Computed values

r2SCAN predicts that the 12 O atoms (those within 4 Å of the defect) at an O vacancy holding one H (charge +1; as H on metal; the missing O was bonded to 1 Ga and 2 Zn; nearest metals Zn at 1.7 Å, Zn at 1.9 Å, Ga at 2.4 Å, Zn at 2.8 Å and Zn at 2.8 Å) in amorphous Ga-Zn mixed oxide with a molar Ga-to-Zn ratio of 1:5 (remark: not checked against measurements; a learned potential made the glass; without the cell's charged background, about 0.2 eV higher per unit of positive charge) has an average O 1s XPS binding-energy shift (initial-state approximation, referenced to the same atoms without the defect) of 0.16 eV.